Calculations on Cr replacing Si (Cr_Si) in sinoite (disilicon dinitride oxide) (charge -1, spin 3/2, about C1 symmetry, nucleus: Cr with 1 O at 1.84 Å and 3 N at 1.91 to 1.92 Å, part of the defect and with the most spin) with PBEsol on HSE06 geometries (remark: not checked against measurements) yield a chromium-53 nuclear quadrupole coupling constant (NQCC) of 33.0 MHz.